Task: estimate the r²SCAN+rVV10 result for S-covered Nb(110) at a coverage of 4.3 S atoms/nm², starting from the clean surface (cell area 0.92 nm²).
Answer: number of back bonds broken in the simulation cell 0

Q: What does r²SCAN+rVV10 give for initially unpassivated silicon (111), 2×2 adatom model with rest atoms, after adsorbing 5.2 chlorine atoms per nm² (cell area 1.53 nm²) (remark: a rebuilt layer, which a real surface needn't reach)?
A: The number of back bonds broken in the simulation cell is 7.

Task: estimate the r²SCAN+rVV10 result for S-covered Ag(111) at a coverage of 3.5 S atoms/nm², starting from the clean surface (cell area 0.86 nm²).
Answer: number of back bonds broken in the simulation cell 0

Task: estimate the r²SCAN+rVV10 result for initially bare Ru(10-10), after adsorbing 1.1 Br per nm² (0.92 nm² cell) (remark: r2SCAN+rVV10's magnetism here may be an artefact).
Answer: number of back bonds broken in the simulation cell 0

Q: What does r²SCAN+rVV10 give for diamond(111), with one H on each top C atom, after adsorbing 1.1 HCl per nm² (cell area 0.88 nm²) (remark: a rebuilt layer, which a real surface needn't reach)?
A: The number of back bonds broken in the simulation cell is 1.

Task: estimate the r²SCAN+rVV10 result for O-covered Ir(111) at a coverage of 3.9 O atoms/nm², starting from the clean surface (cell area 0.76 nm²).
Answer: number of back bonds broken in the simulation cell 0

Task: estimate the r²SCAN+rVV10 result for initially bare Mo(211), after adsorbing 4.1 Br per nm² (0.97 nm² cell) (remark: r2SCAN+rVV10's magnetism here may be an artefact).
Answer: number of back bonds broken in the simulation cell 0

Q: What does r²SCAN+rVV10 give for the reconstructed C54 TiSi2(001) slab with 7.7 Cl per nm² adsorbed (cell area 1.57 nm²) (remark: a rebuilt layer, which a real surface needn't reach)?
A: The number of back bonds broken in the simulation cell is 17.

Q: What does r²SCAN+rVV10 give for rearranged F-containing amorphous SiO2 after adsorption of 4.1 HF/nm² (cell area 1.45 nm²) (remark: a rebuilt layer, which a real surface needn't reach; one patch of a glass that a learned potential made)?
A: The number of back bonds broken in the simulation cell is 8.

Task: estimate the r²SCAN+rVV10 result for O-covered Rh(111) at a coverage of 4.0 O atoms/nm², starting from the clean surface (cell area 0.75 nm²) (remark: r2SCAN+rVV10's magnetism here may be an artefact).
Answer: number of back bonds broken in the simulation cell 0

Q: What does r²SCAN+rVV10 give for Ge(111), with one H on each top Ge atom, after adsorbing 2.4 O per nm² (1.25 nm² cell)?
A: The number of back bonds broken in the simulation cell is 0.

Task: estimate the r²SCAN+rVV10 result for CoSi2(111) with an Si-Co-Si surface trilayer, originally bare, with an adsorbed Br density of 0.9 atoms nm⁻² (cell area 1.10 nm²).
Answer: number of back bonds broken in the simulation cell 0

Q: What does r²SCAN+rVV10 give for initially bare GaAs(110), after adsorbing 17.7 Br per nm² (1.35 nm² cell) (remark: a lower structure may exist; a rebuilt layer, which a real surface needn't reach)?
A: The number of back bonds broken in the simulation cell is 38.

Q: What does r²SCAN+rVV10 give for initially clean amorphous InGaZnO4 after adsorption of 3.4 HF/nm² (cell area 1.16 nm²) (remark: a rebuilt layer, which a real surface needn't reach; one patch of a glass that a learned potential made)?
A: The number of back bonds broken in the simulation cell is 10.

Q: What does r²SCAN+rVV10 give for GeO2(110) (rutile, fluorinated, 5.6 terminal + 5.6 bridging F per nm²) after 1:2 replacement of O by F at 0.9 O sites per nm² (cell area 1.07 nm²) (remark: a rebuilt layer, which a real surface needn't reach; sensitive to the slab's thickness)?
A: The number of back bonds broken in the simulation cell is 3.

Task: estimate the r²SCAN+rVV10 result for bixbyite Y2O3(111) − 0.5 O/nm² + 0.5 S/nm² (exchange on the bare surface) (cell area 1.94 nm²).
Answer: number of back bonds broken in the simulation cell 0